Crystal, Space group, Theory, Energy of mixing from CdTe and CdSe in the F-43m structure [meV/atom]
ordered CdTe0.75Se0.25, "P-43m, no. 215", GGA-PBEsol, 9.787